DFT results

When In4Te3 (Pnnm) is measured, the band gap is 0.48 eV (In4Se3 type, orthorhombic, direct). Within HSEsol, orthorhombic In4Te3 in Pnnm, no. 58 is found to have a calculated energy band gap of 0.51 eV.
Within AMSET (on r2SCAN's bands), orthorhombic Mg3V2O8 in Cmce, no. 64 is found to have an electron mobility in the photodiode of 3.4 cm²/(V s) and a photodiode hole mobility μh of 5.0 cm²/(V s).
tetragonal NaReF6 in P4_2/mcm, no. 132 was studied in r²SCAN, where its E_form equals -2.58 eV/atom.
Within r²SCAN, Sr2Pd4In3 in Cmce is found to have a phonon contribution to the resistivity at room temperature along the best-conducting axis of 28.57 micro-ohm cm.